transition-state theory on r²SCAN+rVV10 gives the reaction O-H* + Ru(EtCp)2 → O-Ru(EtCp)* + EtCpH (Ru(EtCp)2 = bis(ethylcyclopentadienyl)ruthenium) at a full inhibitor layer of acetic acid (bound by AcOH + OH* → C2H3O2* + H2O; 3.4 per nm²), less one molecule per cell, on amorphous SiO2 with 4.1 OH per nm² (1.45 nm² cell, gas at 10 Pa) (remark: not checked against measurements; one patch of a glass that a learned potential made; the slab has a lower form; with estimated vibrations) a log10(k_des/s⁻¹) of the gaseous product at 250 °C of 6.1 and a log10 of the reactive sticking coefficient at 250 °C of -20.5.